Computed values

| formula | symmetry | method | remark | magnetization M [μB per atom] |
|---|---|---|---|---|
| Mn2TiS4 | Cm | HSE06 | - | 0.85 |
| tetragonal FeCuO | P4/nmm | LDA | not the ground state | 1.09 |